Simulation summary

fcc Cu Σ3(111)[1-10] symmetrical tilt grain boundary with Pt solute, solute coverage of one atom per 0.66 nm²; RPBE (remark: the same calculation in r2SCAN missed its lab check); segregation energy from a substitutional site in bulk Cu (negative if bound) (most stable site) 0.01 eV